Simulation summary

* Sr2PdAs2 (C2/m, no. 12): r2SCAN+rVV10 modulus of rigidity 30.3 GPa, E 77.5 GPa, Poisson's ratio ν 0.28, density 5.63 g/cm³, B 57.7 GPa, AU 0.36
* SrCoAs2O7 (P2_1/c, no. 14): r2SCAN+U number of 3d electrons per cobalt atom in filled states 7.2, occupied Co 3d band center relative to the valence band maximum -2.40 eV, number of 4s electrons per arsenic atom in filled states 0.5, occupied As 4s band center relative to the valence band maximum -9.15 eV, number of 4p electrons per arsenic atom in filled states 1.2, occupied As 4p band center relative to the valence band maximum -5.34 eV
* K2Na2Sn3S8 (C2/c, no. 15): r2SCAN+rVV10 number of 3p electrons per potassium atom in filled states 6.0, occupied K 3p band center relative to the valence band maximum -12.40 eV, number of 5s electrons per tin atom in filled states 1.2, occupied Sn 5s band center relative to the valence band maximum -7.65 eV, number of 5p electrons per tin atom in filled states 2.0, number of 3p electrons per sulfur atom in filled states 4.8
* Sr3Zn4Ga4 (Immm, no. 71): r²SCAN width of the photon-energy range with hyperbolic dispersion 0.00 eV, mean imaginary part of the interband dielectric function from 800 to 2500 nm 28